Computed values

Task: estimate the DFT (r2SCAN) result for HfZrTi4N6 (Cm).
Answer: ΔHf -1.95 eV atom⁻¹

Q: What does MACE-MPA-0 (machine-learned potential) give for As9SeS5 (Cm) (remark: doubtful: it includes the strain energy of another functional's geometry)?
A: The ΔHf is -0.01 eV atom⁻¹.

Task: estimate the DFT (r2SCAN) result for K3Ba6BiSb2O3 (C2/m).
Answer: ΔHf -1.72 eV atom⁻¹

Task: estimate the r2SCAN+rVV10 result for Ge5Si (P21) (remark: doubtful: it includes the strain energy of another functional's geometry).
Answer: ΔHf 0.18 eV atom⁻¹